DFT results

We ran mBEEF on the LiNi2Si(110) surface (space group Fm-3m) (5.8-Å-thick slab) and found that its work function is 4.08 eV. We ran DFT (PBEsol) on the GeSn(10-11) surface (space group P63/mmc) (10.9 Å thick hydrogen-passivated film) and found that its ionization potential is 4.45 eV. When Au7PdRh (space group Imm2) is calculated with MS-PBEl (remark: doubtful: it includes the strain energy of another functional's geometry), the energy of mixing from RhPd8 and RhAu8 in the I4/mmm structure is -24.39 meV/atom. When the Ir3Sn4(10-11) surface (space group R-3m) (7.1-Å-thick slab) is calculated with hybrid DFT (HSE06), the calculated band gap is 0.00 eV.